Calculated properties

According to rigid-ion Morse (force field), BaGe$_{4}$O$_{9}$ (P321, No. 150) (under biaxial strain of -0.8% in the (11$\bar{2}$0) plane) has a strain energy E$_{s}$ of 0.801 meV per atom and a ⟨σ$_{∥}$⟩ (tension positive) of -1.119 GPa.

At the HSE06 level, rubidium hafnium chloride (RbHf$_{2}$Cl$_{6}$) (P$\bar{3}$1m, No. 162) shows a mean atomic volume of 29 Å³ per atom.

At the HSE06 level, MnP-type ZrTe (Pnma) (+1.5% shear strain between [010] and [001]) shows a calculated band-gap energy of 0.0 eV.

At the CHGNet 0.3.0 (machine-learned potential) level, aluminum iron oxide (AlFeO$_{3}$) (R3c, No. 161) (remark: not the ground state; without LO-TO splitting) shows an ω$_{max}$(Γ) of 685 cm⁻¹.

At the TPSS level, thallium nickel aluminum fluoride (TlNiAlF$_{6}$) (P312, No. 149) shows a net magnetic moment μ of 0.2 μB per atom.

According to rVV10, C$_{4}$H$_{12}$Br$_{2}$CuN$_{20}$ (P4nc, No. 104) has a m$_{h}$* (harmonic average over directions) of 1.107 m_0.

According to HSE06+D3, C10H12P2O4 (P-1) has a conduction-band effective mass of 1.47 m_0.

According to SOGGA, manganese iron magnesium nitride (MnFe$_{2}$MgN) (P4/mmm, No. 123) (under biaxial strain of +1% in the (001) plane) has a strain energy E$_{s}$ of 2.413 meV per atom and a ⟨σ$_{∥}$⟩ (tension positive) of 3.769 GPa.

At the PET-MAD-S 1.6 (machine-learned potential) level, palladium silicide (Pd$_{5}$Si) (Cmmm, No. 65) shows a ΔH$_{f}$ of -0.3 eV per atom.

According to r2SCAN, K$_{2}$PdBr$_{3}$Cl (Amm2, No. 38) has a conduction-band effective mass of 0.85 m_0.

At the HSE06+D3 level, C8H6ClN (P-1) (remark: doubtful) shows a conduction-band effective mass of 3.18 m_0.

At the LDA+U level, InSc2AlO5 (P3m1) shows a mean atomic volume of 13 Å³ per atom.